1. NiGaIO6 (P-31c): r²SCAN main component Vzz of the EFG tensor at Ni -0.52 ×10²¹ V/m², quadrupole asymmetry parameter for nickel 0.00, Ni quadrupolar coupling magnitude 2.04 MHz, highest zero-field quadrupole resonance frequency of the Ni nuclei 1.02 MHz, main component Vzz of the EFG tensor at Ga 2.79 ×10²¹ V/m², quadrupole asymmetry parameter for gallium 0.00
2. WN (Pm-3m): r²SCAN main component Vzz of the EFG tensor at W 2.41 ×10²¹ V/m², quadrupole asymmetry parameter for tungsten 0.00, main component Vzz of the EFG tensor at N 0.30 ×10²¹ V/m², quadrupole asymmetry parameter for nitrogen 0.00, N quadrupolar coupling magnitude 0.147 MHz, highest zero-field quadrupole resonance frequency of the N nuclei 0.111 MHz
3. Sc6SeS5 (C2/m, No. 12): r²SCAN main component Vzz of the EFG tensor at Se -0.59 ×10²¹ V/m², quadrupole asymmetry parameter for selenium 0.52
4. anti-Th3P4-type Y4Sb3: r2SCAN+rVV10 main component Vzz of the EFG tensor at Y 0.06 ×10²¹ V/m², quadrupole asymmetry parameter for yttrium 0.00, main component Vzz of the EFG tensor at Sb 7.80 ×10²¹ V/m², quadrupole asymmetry parameter for antimony 0.00, Sb quadrupolar coupling magnitude 102 MHz, highest zero-field quadrupole resonance frequency of the Sb nuclei 30.7 MHz